Q: What does DFT-LDA give for V/N co-substituted anatase TiO₂ with 1 V on the Ti sublattice and 1 N on the O sublattice per 16 f.u. (lowest-energy configuration found, zero stress, SG Pm, ideal anatase axes a ≤ b, single-domain, 0 K, strain held fixed) (remark: the same calculation in r2SCAN+rVV10 missed its lab check)?
A: The effective dielectric constant along the b axis over a ±1 MV/cm field range is 50.8, the polarisation response to a 1 MV/cm field along b, in the less polarisable sense is 4.40 μC/cm², the energy stored per unit volume in a 1 MV/cm field along the stiffer of the ±b directions is 2.20 J/cm³, the P_ind along b at 1 MV/cm (softer field polarity) is 4.42 μC/cm² and the energy storage density at 1 MV/cm along b, in the softer direction is 2.21 J/cm³.

Task: estimate the rev-vdW-DF2 result for the band of the Ru-O stretch of O bonded to Mo and Ru (mixed with the Mo-Cl stretch of Cl bonded to Mo; the higher in wavenumber of 2 such; one mode per cell) at the reacting site after the step MoO2Cl2 → MoO2Cl* + Cl* on bare Ru(0001) (1.0 nm² cell) (remark: not checked against measurements; the product may have lower forms).
Answer: IR band intensity per simulation cell (electric field along the surface normal) 22 km/mol

Q: What does PBEsol on HSE06 geometries give for a substitutional P impurity at the C site adjacent to a substitutional F impurity at the C site in 4H-SiC (P6₃mc) (4H polytype, charge +1, spin 1/2, on the quasi-cubic site of C and the quasi-cubic site of C, about C1 symmetry, nucleus: Si with 4 C at 1.87 to 1.90 Å, 2.98 Å from the atom with the most spin)?
A: The site spin magnetisation (Voronoi-cell integration) is 0.017 electrons.

Task: estimate the LC-ωPBE-D3(BJ)/SMD//B3LYP-D4 with no outer waters result for the aqueous conversion of [Ca(SO4)(H2O)7] (square antiprismatic, singlet, ligand bound by 1 sulfuryl O) to [Ca(SO4)(H2O)5] (pentagonal bipyramidal, singlet, ligand bound by 2 sulfuryl O) (balanced by liquid water; ligand, in any protonation state: sulfate) (remark: not checked against measurements).
Answer: standard Gibbs energy difference (products − reactants) at 25 °C -20.5 kJ/mol

Q: What does r2SCAN ΔSCF on r2SCAN+rVV10 geometries give for a surface Co atom (bonded to 9 Co, and to C of the adsorbate; 0.2 Å above the adsorbate-free surface's top heavy atom; one of 3 alike) beside intact adsorbed tricarbonyl(1,3-cyclohexadiene)ruthenium on bare Co(0001) (coverage 1.19 per nm²) (remark: its lab check passed, but had no case like this; its calibration, in a metal, may not carry over; about the mean of a spin-split line)?
A: The binding energy of the Co 2p3/2 photoemission line (zero at the Fermi level, calibrated using one measured line) is 778.38 eV.

Q: What does harmonic transition-state theory on r2SCAN+rVV10//rev-vdW-DF2 give for the reaction HCl* + O* → OH* + Cl* on Si-terminated ZrSi2(021) (axes c < a < b) (remark: the same calculation in rev-vdW-DF2 missed its lab check on barriers)?
A: The log10(k_f/s⁻¹) at 200 °C, per site at unit coverages is 12.3, the log10(k_f/s⁻¹) at 300 °C, per site at unit coverages is 12.2, the log10(k_f/s⁻¹) at 400 °C, per site at unit coverages is 12.2 and the log10 k_b (s⁻¹ per site, unit coverages) at 300 °C is -0.7.

Task: estimate the DFT (r2SCAN) result for an O atom (bonded to 3 Ga; 3.40 Å from the defect) at an O vacancy holding two H (charge 0; as two H on metals; the missing O was bonded to 2 Ga and 2 Zn; nearest metals Zn at 1.7 Å, Ga at 2.0 Å, Ga at 2.2 Å, Zn at 2.4 Å and Zn at 3.5 Å) in amorphous gallium zinc oxide with an atomic Ga:Zn ratio of 2:1 (remark: such values missed their lab check; a learned potential made the glass).
Answer: ¹⁷O C_Q 7.20 MHz and quadrupolar asymmetry parameter η_Q 0.45

Q: What does DD-r2SCAN give for a Ge-site vacancy in α-quartz GeO₂ (total magnetic moment 0 μB for q = 0 and 1 μB for q = -1, metastable configuration at q = 0) (remark: a lower electronic state was found; it has rearranged away from the named sites; one charge is never the lowest (negative U); such values missed their lab check)?
A: The relaxation energy in charge state 0, from the equilibrium geometry of charge state -1 is 4.62 eV.

Q: What does r2SCAN on HSE06 geometries give for C on O's site next to Hf on Zr's site in monoclinic ZrO2 (P21/c) (charge -1, spin 1/2, on the O site with 4 Zr at a mean 2.21 Å, about C1 symmetry, nucleus: C with 3 Zr at 2.17 to 2.27 Å and 1 Hf at 2.23 Å, part of the defect and with the most spin) (remark: this charge is never the stable one; in a test radical the isotropic part was over 25% off the all-electron value)?
A: The ¹³C Fermi contact term a is 73.7 MHz and the dipolar ¹³C hyperfine coupling constant T (A∥ = a_iso + 2T) is 59.6 MHz.

Q: What does DFT (PBEsol) give for the band of the O-H stretch of OH bonded to Hf (3 modes per cell) at the reacting site before the step O-H* + O-Hf(OH)3* → (O)2Hf(OH)2* + H2O (earlier: HfCl4 binds at O-H and loses Cl as HCl, then H2O replaces the grafted group's Cl with OH, releasing HCl (three times)) on hydroxylated α-Al₂O₃(0001) (15.3 bridging OH/nm²) (lateral cell size 1.4 nm²) (remark: not checked against measurements; rough, from few k-points)?
A: The in-plane IR intensity per cell (x + y) is 140 km/mol.

Q: What does DFT (r2SCAN) give for an O atom (bonded to 2 In and 1 Zn at 1.92 to 2.14 Å) in amorphous indium zinc oxide with an atomic In:Zn ratio of 1:5 (defect-free quenched configuration #6) (remark: such values missed their lab check; a learned potential made the glass; the sign means little, as η is near 1)?
A: The ¹⁷O C_Q is 3.42 MHz and the quadrupolar asymmetry parameter η_Q is 0.94.

Q: What does r2SCAN+rVV10 give for the reaction C2H2(g) → C2H2* (addition to dangling bonds; one C atom bonds to each site) at the two atoms of one dimer (bare C and bare C) on otherwise H-covered 2×1 surface of diamond(001) (1.01 nm² slab cell)?
A: The smaller of the two new C–C bond distances in the product structure is 1.52 Å and the product r(C–C), max of 2 new bonds is 1.52 Å.

Task: estimate the PBE0-D3(BJ)/SMD//B3LYP-D4 with no outer waters and a literature proton hydration energy result for the aqueous equilibrium [Sn(C6H6O7)(H2O)] ⇌ [Sn(C6H5O7)(H2O)]⁻ + H⁺ (ligand, in any protonation state: citrate) (remark: the same calculation in ωB97M-V/SMD missed its lab check; the method's mean absolute error on like measurements is 4.1 log units).
Answer: −log K_a at 25 °C 1.4

Task: estimate the DFT (r2SCAN) result for an O atom (bonded to 1 In and 2 Ga; 2.21 Å from the defect) at interstitial H (charge +1; as a hydroxyl; nearest metals Ga at 2.3 Å, Ga at 2.4 Å, In at 2.8 Å, Ga at 3.0 Å and Ga at 3.0 Å) in amorphous indium gallium oxide with an atomic In:Ga ratio of 1:2 (remark: not checked against measurements; a learned potential made the glass; without the cell's charged background, about 0.2 eV higher per unit of positive charge; with the core hole its sign may differ).
Answer: initial-state O 1s binding energy relative to the average for oxygen in the defect-free film 0.67 eV and initial-state O 1s core-level binding energy shift relative to the same atom in the defect-free structure 0.18 eV

Task: estimate the r2SCAN+rVV10//rev-vdW-DF2 result for the dissociation of adsorbed TaBr₅ into adsorbed TaBr₄ and Br on the H-covered, Si-terminated TaSi₂(10-12) surface (13.8 H nm⁻²) (simulation cell of 1.53 nm² in the surface plane) (remark: the same calculation in rev-vdW-DF2 missed its lab check on clean surfaces' barriers; it binds differently on the clean surface).
Answer: transition-state destabilization relative to the clean surface, both energies referenced to the gas (positive = less stable) 1.55 eV

Q: What does BEEF-vdW on rescaled rev-vdW-DF2 geometries give for outward diffusive transport of B at the mixed Ni–Si termination of NiSi(010) (cell axes with b < a < c, 1.7 B/nm², from the most stable site within the top 2.15 Å out to the most stable site on the surface) (remark: not checked against measurements; a host atom moved far off its site; metastable, as a structure with a displaced host atom lies over 1 eV lower)?
A: The overall energy barrier without zero-point correction is 0.48 eV.

Q: What does r2SCAN+rVV10 give for a lone Sn adatom on an octahedrally coordinated (1T) ZrS₂ monolayer (remark: this method missed its lab check on barriers; may depend on the cell and k-mesh)?
A: The lowest hopping diffusion barrier is 0.455 eV.

Q: What does DFT (r2SCAN) give for TaN (P-62m) (ε phase, (11-20)[0001] shear, other stress components relaxed)?
A: The elastic strain energy per atom at a shear strain of 19.2% is 225.9 meV/atom and the elastic strain energy per atom at a shear strain of 21% is 256.6 meV/atom.

Task: estimate the RPBE//rev-vdW-DF2 result for the reaction Ni(CH2CHCH2)* + O* → Ni(CH2CHCH)* + OH* on Ni(111).
Answer: activation energy relative to the separately adsorbed reactants 1.72 eV

Task: estimate the rev-vdW-DF2//r2SCAN+rVV10 result for the removal of one surface atom as PdF2(g) on initially clean Pd(111) after adsorption of 7.6 F atoms per nm² (lateral cell area of 0.79 nm²) (remark: not checked against measurements; a rebuilt layer, which a real surface needn't reach; an upper bound; its electronic state is in doubt; r2SCAN+rVV10's magnetism here may be an artefact).
Answer: removal energy of the most easily removed site found, with surface species providing any ligands 3.38 eV

Q: What does ωB97M-V//ωB97X-D3(BJ) give for the gas-phase dissociation WCl5(OSiMe3)⁻ → WCl4(OSiMe3)⁻ + Cl (remark: not checked against measurements; far from the other functionals)?
A: The reaction energy for dissociation at 0 K is 3.13 eV.

Q: What does r2SCAN+rVV10 give for the reaction B-O + HBr → B-Br + H-O of one molecule with one B-O bond in borophosphosilicate glass (BPSG) with 3 B and 2 P atoms per 14 Si atoms (Si₂₈B₆P₄O₇₅ cell) (at a representative 1.35 Å B–O bond, attacked B coordinated by 3 O, leaving O by 1 B and 1 Si, B–O–Si angle 142°) (remark: not checked against measurements; the glass is a bond-switching model)?
A: The energy of the unreacted molecule adjacent to the bond vs. the isolated molecule and guest-free glass is -0.08 eV.

Q: What does rev-vdW-DF2 give for solid Fe(C14H15)(C5Me5) (C14H15 has SMILES Cc1c2c(c(C)[c-]3cccc13)CCC2) (molecular crystal, sp. gr. P-1, Z(primitive) = 2)?
A: The ⟨Fe–C⟩ is 2.045 Å, the nearest C–H distance between neighboring molecules is 2.57 Å, the smallest intermolecular H–H separation is 2.12 Å and the smallest intermolecular C–C separation is 3.40 Å.

Task: estimate the DFT (r2SCAN) result for Ti substituting for Al at the coincidence interface of Al3Sc(111) with Ti-terminated TiN(111) (most favorable segregation site, 1 solute per 0.87 nm², supercell with 1:4 surface cells, rotation angle 0°, in-plane strains in TiN of -3.4% and -3.4%) (remark: an idealized interface, with no sites tried inside the TiN).
Answer: nearest Al neighbor distance of the Ti solute 2.83 Å, nearest Sc neighbor distance of the Ti solute 2.83 Å, Hirshfeld magnetic moment on the Ti solute atom 1.31 Bohr magnetons and V_Voronoi of the Ti solute 17.1 Å^3

Q: What does DFT (r2SCAN) give for polar orthorhombic (Pca21) ZrO2 with Tb on 6.25% of the cation sites and compensating vacancies on 1.56% of the O sites (stress-free, one quasi-random Zr30Tb2O63 cell, uniform polarization reversal with oxygen crossing the cation planes, through Pbcm) (remark: the same calculation in r2SCAN+rVV10 missed its lab check; real films switch at far lower fields)?
A: The intrinsic E_c from the steepest slope of the path (forward) is 16.1 MV/cm and the E_c,int from the path's maximum slope, backward direction is 14.8 MV/cm.

Q: What does r2SCAN+rVV10//rev-vdW-DF2 give for Si₂H₆* → 2 SiH₃* on Si-terminated NiSi₂(111) with 5.2 CH₂CHCH₂/nm² preadsorbed (simulation cell of 1.15 nm² in the surface plane) (remark: the same calculation in rev-vdW-DF2 missed its lab check on clean surfaces' barriers; the surface itself rearranges; the layer rearranges into a lower form than its reference; the layer has a lower arrangement that the search missed; counts from the reactant's rearranged layer; the search may have missed a lower arrangement of the layer; no saddle, and the path may rise further)?
A: The energy of the highest point on the proposed path relative to the adsorbed reactant is 2.95 eV.

Q: What does r2SCAN ΔSCF on r2SCAN+rVV10 geometries give for an O atom (bonded to N and Si of the surface) of adsorbed atomic O on amorphous Si₂N₂O terminated with 1.7 NH₂, 3.4 OH and 3.4 NH per nm² (0.85 nm⁻² coverage) (remark: not checked against measurements; one small patch, and a learned potential made the glass; the surface is metastable, as it has a lower form; a bond of the surface opens)?
A: The shift in O 1s core ionisation energy relative to oxygen attached to 2 H in H₂O gas is -2.81 eV, the O 1s initial-state shift vs. O bound to 2 H in H₂O(g) is 0.60 eV and the final-state term of ΔBE(O 1s) vs. gas-phase H₂O (reference O bonded to 2 H) is -3.41 eV.

Q: What does rev-vdW-DF2 give for the reaction HMe-amd* → Me-amd* + H* on Al-terminated NiAl(100) (HMe-amd: N,N'-dimethylacetamidine, Me-amd: N,N'-dimethylacetamidinate) (remark: not checked against measurements)?
A: The surface reaction energy ΔE, each adsorbate in its own cell is -0.28 eV.

Q: What does optB88-vdW//rev-vdW-DF2 give for the reaction 19/2 TiSi(s) + TiCpCl3(g) → 19/4 TiSi2(s) + 5 TiC(s) + 3/4 TiCl4(g) + 5/2 H2(g) (remark: this method missed its lab check, putting depositions too far uphill)?
A: The reaction energy (electronic) is -2.19 eV, the ΔG_rxn (200 °C, each gas at 1 bar) is -4.09 eV, the ΔG_rxn (300 °C, each gas at 1 bar) is -4.34 eV and the ΔG_rxn (400 °C, each gas at 1 bar) is -4.60 eV.

Task: estimate the r2SCAN+rVV10//rev-vdW-DF2 result for the reaction Rh(hfac)(CO)2(g) + 10 H2O(g) → Rh(s) + 7 CO2(g) + 15/2 H2(g) + 6 HF(g) (hfac: hexafluoroacetylacetonate) (remark: this method missed its lab check, putting depositions too far uphill).
Answer: reaction energy (electronic) 0.86 eV, ΔG_rxn (200 °C, each gas at 1 bar) -6.24 eV, ΔG_rxn (300 °C, each gas at 1 bar) -7.39 eV and ΔG_rxn (400 °C, each gas at 1 bar) -8.56 eV

Task: estimate the harmonic transition-state theory on RPBE//rev-vdW-DF2 result for the reaction ZrCp2Cl2* + AlCl3* → ZrCp2Cl* + AlCl4* on Al-terminated D023-ZrAl3(110) (remark: only an estimate, as no saddle converged; further bonds break past the saddle).
Answer: log10 k_b (s⁻¹ per site, unit coverages) at 300 °C 8.6

Q: What does hybrid DFT (HSE06) give for a Ga-site vacancy adjacent to a substitutional Mg impurity at the Ga site in GaN (total magnetic moment 2 μB for q = 0 and 3 μB for q = -1, metastable configuration at q = 0) (remark: may be a broken-symmetry spin state; the spin is unsure; the carrier's state changes on the way, so the curve is extrapolated; the carrier changes its orbital on the way; from an extrapolated curve; such barriers missed their lab check, and real ones can be far lower)?
A: The height of the crossing point above the initial-state minimum in the configuration coordinate diagram, electron capture at q = 0 is 2.20 eV.